| crystal | space group | case | experiment | functional | remark | result |
|---|---|---|---|---|---|---|
| GeSi7 | Cmm2 | (010) surface, 19.0 Å film, hydrogen-capped | - | HSE06@PBE | - | VBM depth below vacuum 4.69 eV |
| Ti3Mo5N8 | Pmm2 | - | - | r²SCAN+rVV10 | - | average DOS within approximately ±0.4 eV of the Fermi level 0.304 states/eV per atom |
| rock-salt barium sulfide | Fm-3m, no. 225 | (110) surface, 9.1 Å thick film | BaS (cubic, Fm-3m): electron affinity = 0.84 eV (800 K) | PBEsol | - | CBM depth below vacuum 1.88 eV |
| Sn2PtS4Se2 | - | Sb substituting for Se (Sb_Se) in a sheet, substitution level 1/6 | - | PBE | - | lattice parameter along the a axis 3.729 angstrom; b-axis length 19.32 angstrom; separation of the outermost nuclei along the surface normal 3.228 angstrom; avg. dopant–NN distance (3 neighbors) 2.757 angstrom; areal strain based on area per atom 0.472 % |
| In4PAs2Sb | P3m1 | neutral As-on-Sb antisite, 32-atom cell, from the pure elements | - | SevenNet-0 (machine-learned potential) | - | E_form -0.32 eV |
| trigonal ordered Cd0.5Zn0.5S0.5Se0.5 | P3m1, no. 156 | (11-20) surface, 8.1 Å thick film | - | PBE0@PBE | - | CBM depth below vacuum 3.36 eV |
| monoclinic Pb2P2S7 | C2, no. 5 | (001) surface, 14.6 Å thick film | - | PBEsol | - | surface formation energy 0.14 J m-2 |
| indium(I) iodide | - | (010) slab, thickness of about 12 Å, with substitution of the outermost In by Na | - | HSE06@PBE | - | VBM depth below vacuum 4.37 eV |
| hexagonal RhCo | P-6m2, no. 187 | - | - | PBEsol | - | elastic constant C33 441.1 GPa; elastic constant C44 104.4 GPa; largest on-site spin moment 1.829 μB; isotropic Poisson ratio (VRH) 0.279; longitudinal wave speed c_L in a polycrystal 6.135 km/s; transverse sound velocity v_t of the polycrystalline aggregate 3.399 km/s |
| monoclinic Si4C3Sn | Pm, no. 6 | - | - | GFN1-xTB (tight binding) | - | average DOS within approximately ±0.4 eV of the Fermi level 0.220 states/eV per atom |
| rhombohedral ordered Hf0.5Zr0.5W0.5Mo1.5 | R3m, no. 160 | Fe substituting for Mo (Fe_Mo), substitution level 1/12 | - | r²SCAN | doubtful: it includes the strain energy of another functional's geometry | substitution energy E_sub 0.59 eV |
| cubic aluminum antimonide | - | (110) surface, 6.6 Å thick film | - | SCAN | - | surface formation energy 0.72 J m-2 |
| monoclinic Cd2SeSO8 | Pm, no. 6 | neutral Cd vacancy defect (Vac_Cd) (site 2 of 2), pure-element reservoirs, 24-atom supercell | - | revPBE+D3(BJ) | doubtful: it includes the strain energy of another functional's geometry | E_form 5.83 eV |
| orthorhombic platinum digermanide | Pnnm, no. 58 | (001) surface, 7.3 Å thick film | - | PBEsol | - | surface formation energy 1.22 J m-2 |
| orthorhombic Li4Pt4ZnGa7 | Immm, no. 71 | two dopants in close proximity | - | PBEsol | - | shortest Zn–Zn distance 3.015 angstrom |
| monoclinic InGa5P3As3 | Pm, no. 6 | Sn substituting for P (Sn_P) (site 2 of 3), substitution level 1/6 | - | PBE | doubtful: it includes the strain energy of another functional's geometry | substitution energy E_sub 1.63 eV |